Computed values

GaP [F-43m], substitutional Si on the P site at the P core of a Lomer dislocation, Burgers vector 1/2⟨110⟩, line along ⟨110⟩, glide plane (001), core structure: 5/7 ring, one defect per 15.4 Å of line by r2SCAN meta-GGA (remark: not checked against measurements; the crystal between the cell's cores is strongly sheared) -> ε(0/-1) − E_VBM in the bulk 0.08 eV
the gas-phase reaction MoH2Cp2 + HOSiH2OSiH2OH → MoH(OSiH2OSiH2OH)Cp2 + H2, path: direct proton transfer from the second OH; second reactant: a molecular model of a pair of neighbouring silanols; surface modeled: silica by transition-state theory with Eckart tunneling on ωB97M-V//ωB97X-D3(BJ) (remark: not checked against measurements) -> common logarithm of the limiting high-pressure reaction probability per collision at 100 °C -28.7, common logarithm of the limiting high-pressure reaction probability per collision at 200 °C -24.1, common logarithm of the limiting high-pressure reaction probability per collision at 300 °C -21.1, common logarithm of the limiting high-pressure reaction probability per collision at 400 °C -19.0